- ordered W0.5Mo0.5B2 (space group R3m), (11-20) surface plane, 7.5 Å slab: GGA-PBEsol calculated band gap 0.0 eV